wurtzite GaN (P63mc), Pd on Ga's site, charge 0, spin 3/2, about C3v symmetry, nucleus: Ga with 4 N at 1.95 to 1.96 Å, 5.18 Å from the atom with the most spin by PBEsol on HSE06 geometries (remark: the isotropic part lacks core polarization) => A_iso(⁶⁹Ga) -1.88 MHz, dipolar hyperfine coupling T(⁶⁹Ga) (A∥ = A_iso + 2T) 0.16 MHz
monoclinic Ga2O3, substitutional tin on the gallium site complexed with substitutional carbon on the oxygen site, charge 0, spin 1/2, on the Ga site with 6 O at a mean 2.00 Å and the O site with 3 Ga at a mean 1.87 Å, about Cs symmetry, nucleus: Ga with 6 O at 1.95 to 2.11 Å, 3.36 Å from the atom with the most spin by DD-PBE0 on HSE06 geometries (remark: this charge is never the stable one; the isotropic part lacks core polarization) => A_iso(⁶⁹Ga) -8.04 MHz, dipolar hyperfine coupling T(⁶⁹Ga) (A∥ = A_iso + 2T) 0.35 MHz
zinc-blende GaP (F-43m, No. 216), substitutional zirconium on the gallium site, charge -1, spin 1, about Td symmetry, nucleus: Ga with 4 P at 2.33 to 2.37 Å, 3.91 Å from the atom with the most spin, mean of 12 alike by PBEsol on HSE06 geometries (remark: a mean over unlike nuclei or directions; the isotropic part lacks core polarization) => A_iso(⁶⁹Ga) 121 MHz, dipolar hyperfine coupling T(⁶⁹Ga) (A∥ = A_iso + 2T) 1.42 MHz
zinc-blende GaAs (F-43m, No. 216), substitutional chromium on the gallium site, charge 0, spin 3/2, about C3v symmetry, nucleus: Ga with 4 As at 2.44 to 2.46 Å, 3.97 Å from the atom with the most spin, mean of 3 alike by PBEsol on HSE06 geometries (remark: the isotropic part lacks core polarization) => A_iso(⁶⁹Ga) 21.5 MHz, dipolar hyperfine coupling T(⁶⁹Ga) (A∥ = A_iso + 2T) -0.16 MHz